Simulation summary

At the ωB97M-V//ωB97X-D3(BJ) level, gaseous SeHMe (name: hydrido(methyl)selenium) (remark: the ion is at best metastable) shows a Se 4p share of the extra electron's orbital in the fragmented anion of 92 %, a C 2p share of the extra electron's orbital in the fragmented anion of 6 % and a root-mean-square radius of the extra electron's orbital in the fragmented anion of 1.8 Å.